GGA-PBE gives KNaPdH<sub>4</sub> (I-4m2, No. 119) (remark: doubtful: it includes the strain energy of another functional's geometry) a Na<sub>2</sub>PdH<sub>4</sub>–K<sub>2</sub>PdH<sub>4</sub> mixing energy (I4/mmm endmembers as reference) of 27.25 meV atom⁻¹.